DFT results

Pb3C2Ge (space group No. 156) by PBE => ΔHf 1.13 eV atom⁻¹
AlInO3 (space group No. 161) by RPBE (remark: doubtful: it includes the strain energy of another functional's geometry) => ΔHf -2.04 eV atom⁻¹
Al2InBP4 (space group No. 156), Vac_Al⁰ defect (site 1 of 2), pure-element reservoirs, 32-atom supercell by r2SCAN (remark: doubtful) => E_form 4.33 eV
PtCoGeSi(010) surface (space group No. 26), 18.1 Å thick film by PBE => work function φ 4.63 eV
AlNi2Ti2Sb (space group No. 160), Vac_Al⁰ defect, 24-atom supercell by PBEsol => net magnetic moment of the simulation cell (spin only) 1.065 μ_B, maximum site-projected spin moment 0.126 μ_B
hafnium titanate (space group No. 109) by PBEsol0 => calculated energy band gap 4.70 eV [measured: HfTiO4 (orthorhombic, Pbcn): optical gap = 3.42 eV (film, annealed, indirect allowed transition, XPS Hf:Ti 0.38:0.62, optical absorption)]
MgZn3O4 (space group Cm), (010) surface, 8.1 Å film by SevenNet-l3i5+D3(BJ) (machine-learned potential) => γ_surf 1.32 J/m²
CuAl2, film with its surfaces parallel to the (100) planes, ~9 Å thick, outermost Al replaced by In by PBE (remark: doubtful) => work function φ 4.10 eV
La2SbBi (space group No. 166), Vac_La⁰ defect, pure-element reservoirs, 28-atom supercell by MACE-MPA-0 (machine-learned potential) => E_form 4.72 eV
Ga4AlAs4Sb (space group Cm), (010) surface, 6.1 Å film by PBEsol => average nearest-neighbor distance ⟨dNN⟩ 2.465 Å, extent of the slab's atomic coordinates along the surface normal 4.843 Å, minimum nearest-neighbour distance 2.429 Å
In2PAs(001) surface (space group No. 198), 11.1 Å thick film by HSE06 => calculated energy band gap 1.09 eV
Sb2Ge3O9, 2D sheet by revTPSS => ionization potential 6.44 eV
TiSiN2O (space group No. 9), Vac_N⁰ defect (next to 2 Si and 1 Ti), 30-atom supercell by PBEsol => calculated largest energy gap near the Fermi level 1.645 eV, calculated occupied-unoccupied gap 0.170 eV
Sb2Se2Te, 2D sheet by optB86b-vdW => electron affinity χ 4.93 eV
beta-indium(II) selenide, 2D sheet, 1-layer slab by r²SCAN+D3(BJ) => average nearest-neighbor distance ⟨dNN⟩ 2.644 Å, thickness between the outermost atoms 5.329 Å, length of lattice vector a 4.015 Å
Sr3BaF4Cl4 (space group No. 107) by SevenNet-l3i5 (machine-learned potential) => bulk elastic modulus 44 GPa